DFT-PBEsol run on KScHfSnO6 (Pm) (remark: doubtful: it includes the strain energy of another functional's geometry) finished: formation energy referenced to the Pmm2 phases of KScSn2O6 and KScHf2O6 = -4.064 meV per atom